- La₂SO₆ (No. 15), +1.6% biaxial strain in the (010) plane: DFT-PBE theoretical minimum direct band gap 4.860 eV; vs experimental value: unstrained La2SO6 (monoclinic, C2/c): band gap 5.3 eV
- CuBr, ultrathin sheet, on the lattice of CuI: DFT-HSE06 theoretical minimum direct band gap 3.192 eV